Calculated properties

Calculations on Ga$_3$Al$_3$P$_4$As$_2$ (space group Pmm2) (+2% uniaxial strain along [010], other dimensions held) with DFT-PBEsol yield a ΔE vs. the undeformed cell of 3.868 meV/atom and a uniaxial stress σ (positive in tension) of 2.870 GPa.
Calculations on AgSn (space group R$\bar{3}$m) (on the lattice of AgAl) with DFT-PBEsol yield a min. optical phonon freq. at Γ (imag. as negative) of 101.0 cm-1.